r²SCAN gives Ir at the Σ5 (310)[001] symmetric tilt grain boundary in bcc Mo (substituting on the most open Mo site, one solute atom per 0.78 nm²) (remark: this method missed its lab check) an E_seg relative to a substitutional site in bulk Mo (negative if bound) of -0.72 eV.